Simulation summary

- AuHO (space group Aem2), -1.6% biaxial strain in the (100) plane: PBE+D3(BJ) (remark: doubtful) lattice constant a 4.154 Å, lattice constant b 6.405 Å, strain normal to the (100) plane 1.419 %
- PbSnO2, sheet: DFT-PBE lattice constant a 4.153 Å, lattice constant b 7.397 Å, mean distance to the nearest neighbour 2.220 Å, height between the outermost atoms 2.463 Å, shortest distance from Sn to its first shell of neighbours 2.176 Å, longest distance from Sn to its first shell of neighbours 2.296 Å
- Sr2Ni7F18 (space group P-1): PBE+U lattice constant a 6.851 Å, lattice constant b 7.246 Å, lattice constant c 7.451 Å
- Sn3Ge8Si3 (space group Cm): DFT-PBE lattice constant a 13.78 Å, lattice constant b 4.148 Å, lattice constant c 12.54 Å, density 4.758 g/cm³, mean distance to the nearest neighbour 2.496 Å, β of the conventional cell 95.99 °
- AlB5N6 (space group Cm), -1.2% biaxial strain in the (100) plane: DFT (LDA) lattice constant a 13.87 Å, lattice constant b 2.583 Å, lattice constant c 4.249 Å, density 3.600 g/cm³, mean distance to the nearest neighbour 1.558 Å, shortest distance from N to its first shell of neighbours 1.484 Å
- HfSnP2I2 (space group Pm): PBE+D3(BJ) lattice constant a 6.091 Å, lattice constant b 3.874 Å, lattice constant c 7.024 Å, density 6.142 g/cm³, mean distance to the nearest neighbour 2.682 Å, β of the conventional cell 91.35 °
- ordered Mg0.5Zn0.5O (space group Cm), +1.5% uniaxial strain along [010]: DFT-PBE lattice constant a 10.80 Å, lattice constant b 3.323 Å, lattice constant c 11.20 Å, density 4.097 g/cm³, mean distance to the nearest neighbour 1.992 Å, shortest distance from O to its first shell of neighbours 1.984 Å
- Na2HfMoO6 (space group R3), +0.5% uniaxial strain along [1-100]: DFT-PBEsol lattice constant a 5.522 Å, lattice constant c 13.60 Å, density 5.793 g/cm³, mean distance to the nearest neighbour 2.020 Å, shortest distance from Na to its first shell of neighbours 2.397 Å, longest distance from Na to its first shell of neighbours 2.416 Å